DFT results

Compound	Functional	Remark	N-H bond length within the adsorbate [Å]
Mo(NH2)(HI)I3 adsorbed on Mo/N-terminated β-Mo2N(001)	rev-vdW-DF2	the program warned about an electronic state; some starts fell apart, so it may be short-lived	1.03
Ta(HCl)(NH2) adsorbed on the nitrogen-terminated (10-11) face of epsilon-phase TaN	rev-vdW-DF2	some starts fell apart, so it may be short-lived	1.02
CHNH adsorbed on the Al/Ni termination of NiAl(110)	rev-vdW-DF2	-	1.03
Ti(NH2)Br4 adsorbed on the N/Ti termination of TiN(100)	rev-vdW-DF2	-	1.02